Calculated properties

r²SCAN+rVV10 predicts that Sc3SbTe2 (Cmcm) has an E_form of -1.3 eV/atom.
r²SCAN+U gives FeRh15O24 (P1) an E_form of -1.0 eV/atom.
DFT (r2SCAN) predicts that C7LiO2Ti8 (P-3m1, No. 164) has an E_form of -1.4 eV/atom.
r²SCAN+U+rVV10 gives spinel magnesium cobaltite an E_form of -1.8 eV/atom.